We ran HSE06 on RuMgLaSrO6 (No. 7) and found that its theoretical Eg is 2.7 eV.
When the (001) facet of intermetallic HoPt (No. 62) is calculated with r²SCAN, the electron work function is 3.3 eV.
We ran r²SCAN on the (100) facet of CuMnO2 (copper manganese oxide) (No. 12) and found that its IP is 5.1 eV.
We ran r2SCAN+rVV10 on Cd3MnTe4 (cadmium manganese telluride) (No. 25) and found that its d33,max is 2.8 pC/N, its piezoelectric coefficient e33 along the direction of its maximum is 0.10 C/m2, its maximum e31,f is 0.10 C/m2, its hydrostatic piezoelectric coefficient dh is 0.1 pC/N, its minimum principal piezoelectric strain coefficient for a field along the polar axis is -2.3 pC/N and its maximum shear-mode piezoelectric charge coefficient is 5.0 pC/N.